Simulation summary

[r²SCAN] m-HfO2, Se_O, charge 0, on the O site with 3 Hf at 2.04 to 2.14 Å, atom: Hf with 6 O at 2.03 to 2.26 Å and 1 Se at 2.65 Å, 2.6 Å from the defect: Hf Bader charge q (ground state) = 2.57 e, Bader charge difference Δq of Hf (defective minus pristine crystal) = -0.08 e
[r²SCAN on r²SCAN+rVV10 geometries] amorphous SiO2 with 4.1 Si-CH3 per nm², Hf atom (in a molecule with no bond to the surface; bonded to 3 N and 5 C) of intact adsorbed HfCp(NMe2)3, coverage 0.69 per nm² (remark: one small patch, and a learned potential made the glass): ground-state q_Bader(Hf) = 2.28 e, Bader atomic charge q(Hf) in the core-hole final state, hole charge counted = 2.23 e, Bader electron gain ΔN of the adsorbate in response to core ionization (overestimates the transferred charge) = 0.05